Computed values

## single layer of In₂S₃ adopting an α-In₂Se₃-type lattice, in a form that is polar, but stacked as AbBaC, on its own relaxed lattice
r²SCAN+rVV10 results
remark: not checked against measurements
relative energy with respect to the polar structure: 4.87 meV per 5-atom cell

## BN (F4̄3m), ruthenium-on-boron substitution, defect charge +1, concentration 1e20 cm⁻³, carrier-phonon scattering not included
HSE06 (partly with r²SCAN force constants) + T-matrix and Boltzmann transport results
remark: the same calculation in r2SCAN missed its lab check on dopants that give free carriers; the defect's scattering is probably a little low; from a small supercell, whose images affect the defect strongly
κ_L (300 K, defect IFC perturbation only): 477 W/(m·K)

## amorphous Si3N4 with 4.3 NH2 and 4.3 NH per nm², reaction N-H* + SiMe3Cl → N-SiMe3* + HCl (SiMe3Cl = chlorotrimethylsilane), 1.16 nm² cell
rev-vdW-DF2//r²SCAN+rVV10 results
remark: not checked against measurements; its edge-sharing tetrahedra may be unusually reactive; one patch of a glass that a learned potential made; the adsorbed by-product has given its proton to another atom; the slab has a lower form
ΔE, separated reactants → adsorbed products: -0.61 eV
reaction energy for desorption of the gaseous product: 0.75 eV

## decomposition of surface-bound SiHCl to surface-bound SiH and chlorine adatom on Ni(111)
r²SCAN+rVV10//rev-vdW-DF2 results
remark: not checked against measurements
energy change of the surface reaction, each species adsorbed on its own: -0.62 eV

## amorphous InGaZnO_x (In/Ga/Zn molar ratio 2/1/3), O atom (bonded to 2 In and 1 Ga; 3.75 Å from the defect) at interstitial H (charge +1; as a hydroxyl; nearest metals Zn at 2.5 Å, Zn at 2.5 Å, In at 2.7 Å, Zn at 2.7 Å and In at 3.0 Å)
HSE06 on r²SCAN geometries results
remark: such values missed their lab check; a learned potential made the glass
¹⁷O C_Q: 4.40 MHz

## (0001)-oriented Ru with a (2×2) superstructure of hcp-bound O (one O per four surface Ru atoms), reaction Hf(NEtMe)4 → C12H31HfN4* + H* (by C-H scission, on the surface's metal atoms; Hf(NEtMe)4 = tetrakis(ethylmethylamido)hafnium), 1.01 nm² of surface per supercell
RPBE//r²SCAN+rVV10 results
remark: not checked against measurements
ΔE_rxn (separated reactants → adsorbed products, surface annealed): 1.19 eV

## fcc Rh(111) / 7 atomic planes of Ta-terminated WC-type TaN(0001) / fcc Rh(111) junction, bottom layer first, near-coincidence cell with 16, 13 and 16 surface unit cells, strain no more than 1%, twist angles between neighbouring crystals' close-packed directions θ_1 = 14°, θ_2 = 14°, leads mutually twinned
r²SCAN results
remark: this method missed its lab check; an idealized interface; it has moments that may be an artifact
adhesion energy per unit area at the upper Rh/TaN interface: 5.75 J/m²

## methylated a-SiO₂ slab modeling SiOCH, bearing 2.8 Si-CH₃ groups and 1.4 OH groups per nm², reaction O-H* + Ru(dmpd)2 → O-Ru(dmpd)* + Hdmpd (Ru(dmpd)2 = bis(2,4-dimethylpentadienyl)ruthenium) at a full inhibitor layer of acetic acid (bound by AcOH + OH* → C2H3O2* + H2O; 0.7 per nm²), 1.45 nm² surface unit cell, gas-phase pressure of 10 Pa
transition-state theory on ωB97M-V//r²SCAN+rVV10 results
remark: not checked against measurements; a higher saddle may lie on the way; from a constrained structure, not a true saddle; one patch of a glass that a learned potential made; the slab may have a lower form; the true top may be higher; with estimated vibrations
common logarithm of the net per-site reaction rate in s⁻¹ at 150 °C, competition from other reactions ignored: -24.2
common logarithm of the net per-site reaction rate in s⁻¹ at 250 °C, competition from other reactions ignored: -19.7
common logarithm of the net per-site reaction rate in s⁻¹ at 350 °C, competition from other reactions ignored: -16.6